| formula | space group | system | functional | remark | Al-site bond length averaged over the 8 nearest neighbours [angstrom] |
|---|---|---|---|---|---|
| Ir2PtNiAl4 | Pm | - | PBE | - | 2.619 |
| tetragonal AlGa$_4$ | P4/nbm, #125 | with the lattice vectors of InGa$_4$ | PBEsol | doubtful | 2.787 |